First-principles data

With PBEsol, we obtain for intermetallic HfAuGa (space group F-43m) (remark: doubtful) an average high-frequency dielectric constant of 20.56 and a direction-averaged n(0) of 4.534.

Calculations on CaBrCl (space group Cmmm) (1/1 superlattice) with PBEsol yield an average high-frequency dielectric constant of 3.064 and a direction-averaged n(0) of 1.750.